Calculated properties

* InGa5N6 (P31m): DFT-PBEsol energy of mixing ΔE_mix (reference states: InN and GaN, both in space group P63mc) 15.72 meV per atom